Calculated properties

With PBE0, we obtain for MgCu2F12 in P-4m2 (at 2 GPa) a computed smallest direct gap of 2.278 eV.